Simulation summary

Hf2TaSi2 [P4/mbm]; r2SCAN; formation energy -0.84 eV/atom
RuAsTe [P2_1/c]; r2SCAN; formation energy -0.35 eV/atom
scheelite SrWO4 [I4_1/a]; HSE06; formation energy -2.69 eV/atom [observed: formation enthalpy -398.3 kcal/mol, or -2.879 eV/atom (298 K)]
Sc2ZnN [P63/mmc]; r2SCAN; formation energy -1.13 eV/atom
Sc7V9O24 [P1]; r2SCAN+U; formation energy -3.13 eV/atom
palmierite-type Ba3V2O8; r2SCAN+rVV10; formation energy -3.20 eV/atom
Cu2BeGeS4 [I-42m]; r2SCAN; formation energy -0.59 eV/atom
SrNi4Sn2 [I4/mcm]; r2SCAN; formation energy -0.29 eV/atom
MgAl10O16 [C2/m]; r2SCAN; formation energy -3.23 eV/atom
Ca3AlSb3 [Pnma]; r2SCAN; formation energy -1.02 eV/atom
MnNb3S6 [P6_322]; r2SCAN+rVV10; formation energy -1.34 eV/atom
MoF3 [R-3c]; HSE06; formation energy -2.56 eV/atom